First-principles data

compound & case & functional & remark & result \\
\hline
gas-phase Ir(hfac)(CO) + CH$_{3}$OH oxidative addition yielding IrH(CH$_{3}$O)(hfac)(CO) & hfac: hexafluoroacetylacetonate & PBE0-D3(BJ)//ωB97X-D3(BJ) & the same calculation in ωB97M-V missed its lab check on activation energies & activation enthalpy at 298 K relative to the separated reactants on the singlet surface -58.4 kJ mol⁻¹ \\
non-crystalline InGaZnO$_{4}$ & reaction In-O + H2S → In-SH + H-O of one molecule with one In-O bond, for one 2.12 Å In–O linkage taken as typical, its attacked In having 5 bonds to O and its outgoing O bridging 4 In at 90°, 99° and 117° to the linkage & r2SCAN+rVV10 & not checked against measurements; a learned potential made the glass; other bonds change too; the search is unsure in glasses with a metal & relative energy ΔE of the reactant complex (free gas + empty glass = 0) 3.28 eV \\
clean monoclinic ZrO$_{2}$(001) surface & etch step *OH + *OH → *O + H2O(g) (H2O forming from OH and a neighbouring OH; once the site has reacted with 2 HCl), 1.07 nm² surface cell & HSE06-D3(BJ)//r2SCAN+rVV10 & not checked against measurements; the initial surface may have a lower form; the surface is metastable, as it has a lower form & rxn energy (to sep. products) 1.77 eV \\
diffusion of the pair of substitutional Si and a vacancy on Ti sites along the Σ5 (001) twist grain boundary in rock-salt TiN & - & r2SCAN & not checked against measurements & migration barrier along [310] 2.22 eV; migration barrier along [$\bar{1}$30] 2.22 eV; lowest-direction migration energy relative to bulk -1.49 eV; migration barrier in the easiest direction minus the bulk's, plus the segregation energy -3.72 eV \\
F(ads) on the W (100) facet & F areal density 1.2 nm⁻², minimum-energy site & RPBE on rescaled rev-vdW-DF2 geometries & the same calculation in rev-vdW-DF2 missed its lab check on pure metals & F adsorption energy, reference gaseous HF minus one-half H$_{2}$, negative = exothermic -1.61 eV \\
α-quartz SiO$_{2}$(0001) with 9.7 nm⁻² of geminal silanols and 0.7 nm⁻² of added HF & recoil ejection of H2O from the surface, 0.7894 eV recoil of H$_{2}$O as a whole along the outward surface normal, no covalent bonds to the surface, O 0.68 Å below the highest atom, 1.44 nm² cell, 0 K, single trajectory & r2SCAN molecular dynamics & may be off, as the trajectory didn't conserve energy well & H$_{2}$O restoring force (t = 17.8 fs) 0.30 eV/Å; H$_{2}$O restoring force (t = 37.3 fs) 0.33 eV/Å; H$_{2}$O restoring force (t = 61.3 fs) 0.27 eV/Å; H$_{2}$O restoring force (t = 88.3 fs) 0.16 eV/Å \\
adsorbate-free GaN(10$\bar{1}$0) & reaction H2 → H* + H* (dissociative adsorption), 0.99 nm² surface cell & ωB97M-V//r2SCAN+rVV10 & not checked against measurements & adsorption energy before reaction (negative if bound) -0.19 eV; E(product) − E(separated reactants) -1.52 eV; energy of the product at the best site found, relative to the separated reactants -2.01 eV \\
amorphous In-Ga-Zn-O (In:Ga:Zn = 3:1:1) & O atom (neighbours Ga at 1.82 Å (which has 5 O), Zn at 1.95 Å (5 O), In at 2.21 Å (6 O)), quenched sample no. 7, free of defects, convolved with a 1 eV broadening function, energies calibrated on the observed peak of ZnO & LAK with a full core hole on r2SCAN geometries & such values missed their lab check; a learned potential made the glass & O K-edge absorption onset at a cross section of 0.25 Mb 531.92 eV; O K-edge absorption centroid position in the 528–548 eV window 538.72 eV; energy of the 1st of 3 peaks in the oxygen K-edge X-ray absorption spectrum 534.4 eV; energy of the 2nd of 3 peaks in the O K-edge XANES 538.0 eV; O K-edge absorption peak energy (3rd of 3 peaks) 542.5 eV \\
the reaction AlH(CH3)2* → Al(CH3)2* + H* on Al-terminated NiAl(100) & - & RPBE//rev-vdW-DF2 & this method puts whole depositions too far uphill & reaction energy relative to isolated adsorbed species, without coadsorbate interactions -0.17 eV \\
reaction Ir(MeCp)(cod)* → Ir(MeCp)* + cod* on Ir(111) precovered with 5.6 CO per nm² & 1.61 nm² cell, cod: 1,5-cyclooctadiene & harmonic transition-state theory on RPBE//rev-vdW-DF2 & a lower path, on which other bonds change too, may exist; DFT didn't follow the whole path; may be too fast, as any rise to the separated fragments isn't counted; the reactant is unbound in this method, so this means little & log10 of the rate constant of the forward reaction in s⁻¹ at 200 °C -11.7; log10 of the rate constant of the forward reaction in s⁻¹ at 300 °C -7.2; log10 of the rate constant of the forward reaction in s⁻¹ at 400 °C -4.0 \\
amorphous ternary oxide containing indium and gallium in a mole ratio of 1 to 1 & O atom (neighbours Ga at 1.88 Å (which has 4 O), In at 2.08 Å (4 O), In at 2.13 Å (4 O); 2.35 Å from the defect) at an O vacancy (charge 0; the missing O was bonded to 3 In and 1 Ga; nearest metals In at 1.6 Å, In at 2.0 Å, Ga at 2.4 Å, In at 2.4 Å and In at 3.7 Å) & r2SCAN ΔSCF & not checked against measurements; a learned potential made the glass & O 1s BE shift vs. mean O BE of the defect-free film -0.10 eV \\
amorphous Ga-Zn oxide (Ga:Zn = 1:1) & O vacancy with one H 3.2 Å away (charge 0; as H on metal; the missing O was bonded to 2 Ga and 1 Zn; the metals nearest to the vacant site are Ga at 1.6 Å, Zn at 1.7 Å, Zn at 2.6 Å, Ga at 3.1 Å and Ga at 3.2 Å) & HSE06 on r2SCAN geometries & not checked against measurements; a learned potential made the glass; this form is never the stable one in HSE06 & rms width of the whole ESR spectrum from In, Ga and H hyperfine coupling 79.9 mT; root-mean-square width of the entire electron spin resonance spectrum arising from indium, gallium and hydrogen hyperfine interactions (neglecting the nucleus that broadens it most) 1.9 mT; spin participation ratio (as a fraction of a cell of about 160 atoms) 0.033 \\
interstitial O in the Ru(10$\bar{1}$1) subsurface & O coverage 15.1 atoms/nm² (10 per cell), most weakly bound atom at its most stable subsurface site within 2.15 Å of the surface, the rest staying adsorbed & rev-vdW-DF2 & - & maximum displacement d$_{max}$ of any host atom in response to all O in the supercell 0.57 Å; O-induced host strain energy (supercell total for all O atoms) 3.31 eV \\
aqueous cleavage of the Si-H bond of SiH2(CH3)-H (a cluster model of hydrogen-rich SiC or SiCO) by F⁻ & microsolvated by 3 extra waters, 1 mol/L etchant, associative route & LC-ωPBE-D3(BJ)/SMD//B3LYP-D4 & this method missed its lab check & G(reactant complex) − G(separated reactants) at 25 °C 31.6 kJ mol⁻¹; free energy of the Si–F bond-forming transition state TS1 relative to the isolated reactants at 25 °C 81.3 kJ mol⁻¹; free energy of the adduct intermediate relative to the isolated reactants at 25 °C 73.8 kJ mol⁻¹; Gibbs free energy ΔG at 25 °C of the second transition state, in which the Si–H bond breaks and hydrogen is transferred, referenced to infinitely separated reactants 113.7 kJ mol⁻¹; ΔG of the product complex vs. separated reactants (25 °C) -6.9 kJ mol⁻¹ \\
amorphous SrTiO3 & reaction Ti-O + HF → Ti-F + H-O of one molecule with one Ti-O bond, mean over 3 typical bonds & r2SCAN on r2SCAN+rVV10 geometries & the same calculation in r2SCAN+rVV10 missed its lab check on reaction energies; a learned potential made the glass; the search is unsure in glasses with a metal; many such bonds gave no path; at some sites the attacked bond doesn't fully break & energy of the product minus that of the free molecule plus the empty glass -0.89 eV \\
P on Si's site with added H near the interface of HfO2/SiO2 on Si(001) & top interface SiO$_{2}$/Si(001), no. 1, 2.1 Å on the Si side & HISS & one site in one model; one charge is only metastable; includes a wider rearrangement of the stack; the same calculation in HSE06 missed its lab check & +2/+1 CTL with respect to the VBM of Si 1.47 eV; +2/0 CTL with respect to the VBM of Si -0.01 eV; +1/0 CTL with respect to the VBM of Si -1.49 eV \\